When the initial uptake of MoCl5 after the inhibitor acetic acid (100 Pa; a full layer wherever it stays) on W(110) (bare) against a-Si3N4 terminated by NH2 at 4.3 per nm² and NH at 4.3 per nm² (P_prec = 10 Pa) is calculated with transition-state theory on r2SCAN+rVV10 (no better than guessing on published processes) (remark: this method missed its lab check on sticking probabilities; first steps on ideal surfaces, not a film's selectivity; one patch of a glass that a learned potential made; the slab has a lower form; this approach missed its lab check on selectivity; uptake on Si3N4 is rough; uptake on W(110) may be too low), the log10(R_W(110)/R_Si3N4) for uptake at 400 °C is -11.3.